{"formula": "WPCl", "sg": "P-6m2, #187", "case": "at 0.5 GPa", "xc": "LDA", "N(E) within ~0.2 eV of E_F [states/eV per atom]": 0.633}